DFT results

Compound & Space group & System & Method & Remark & Result \\
\hline
YNbAsO & P4/nmm, No. 129 & neutral Va$_{\mathrm{As}}$ center, 32-atom cell & mTASK & - & electronic density of states near the Fermi level (within about 0.4 eV) 0.333 states/eV per atom \\
(11$\bar{2}$0)-oriented magnesium cyanamide surface & R$\bar{3}$m, No. 166 & 9.8 Å film & SCAN & doubtful: it includes the strain energy of another functional's geometry & surface energy per unit area 0.80 J m-2 \\
beta-silver aluminum oxide & - & Cd$_{\mathrm{Ag}}$ center, 1 in 8 & GAM & doubtful: it includes the strain energy of another functional's geometry & substitution energy -0.37 eV \\
MnFe4 & Fmmm & (001) surface, 9.9 Å film & rMS-RPBEl & - & electron work function 4.62 eV \\
Ra$_{2}$AuInO$_{4}$ & P4/mmm, No. 123 & - & RS-DDH & - & computed max. energy gap near E$_{F}$ 2.917 eV; computed gap between the highest occupied and lowest unoccupied levels 2.917 eV \\
molybdenum diphosphide & Cmc2$_{1}$, No. 36 & As$_{\mathrm{Mo}}$ center, 25% As & N12 & - & electronic density of states near the Fermi level (within about 0.4 eV) 0.287 states/eV per atom \\
Ta$_{2}$W$_{3}$S$_{10}$ & Cm, No. 8 & 2D form, 1 layer & r²SCAN+D3(BJ) & - & electronic density of states near the Fermi level (within about 0.2 eV) 0.301 states/eV per atom \\
ScGa4Al3N8 & Cm & neutral O interstitial, 32-atom cell, from the pure elements & SCAN+rVV10 & doubtful: it includes the strain energy of another functional's geometry & energy of formation 0.08 eV \\
Sr$_{2}$YCu$_{3}$O$_{6}$ & - & (101)-oriented film, about 11 Å thick (on the ordered crystal's own axes), with Ag for the outermost Cu & r²SCAN & doubtful & electronic density of states near the Fermi level (within about 0.2 eV) 0.297 states/eV per atom \\
Ti$_{5}$NbCo$_{6}$ & C2/m, No. 12 & Fe$_{\mathrm{Co}}$ center (next to 5 Co, 2 Nb and 6 Ti), 1 in 12 & GGA-PBEsol & doubtful: it relaxed to a cell whose proportions differ from the given one's by over 8% & electronic density of states near the Fermi level (within about 0.4 eV) 0.943 states/eV per atom \\
ordered BaIn$_{3.5}$Al$_{0.5}$ & P$\bar{4}$m2, No. 115 & neutral In$_{\mathrm{Al}}$ center, 40-atom cell & GGA-PBEsol & - & electronic density of states near the Fermi level (within about 0.4 eV) 0.306 states/eV per atom \\
CsRbAgSb & P21/m & neutral Sb vacancy, 32-atom cell & GGA-PBEsol & - & computed max. energy gap near E$_{F}$ 0.765 eV; computed gap between the highest occupied and lowest unoccupied levels 0.000 eV \\
Au$_{2}$Cu$_{3}$Al$_{2}$ & C2/m, No. 12 & - & GGA-PBEsol & - & electronic density of states near the Fermi level (within about 0.2 eV) 0.272 states/eV per atom \\
FrNa$_{2}$SbS$_{4}$ & I$\bar{4}$2m, No. 121 & Sn$_{\mathrm{Sb}}$ center, 1 in 4 & HSE12 & - & computed max. energy gap near E$_{F}$ 2.903 eV; total spin magnetic moment of the cell 1 μ_B; largest on-site spin moment 0.150 μ_B \\
Rb$_{2}$Hg$_{3}$Sn$_{2}$S$_{8}$ & P$\bar{1}$, No. 2 & - & optB88-vdW & doubtful & directionally averaged hole effective mass (harmonic mean) 1.607 mₑ \\
CaCuPtO$_{4}$ & Imma, No. 74 & Sb$_{\mathrm{Cu}}$ center, 1 in 4 & WC & - & total spin magnetic moment of the cell 2.001 μ_B; largest on-site spin moment 0.534 μ_B \\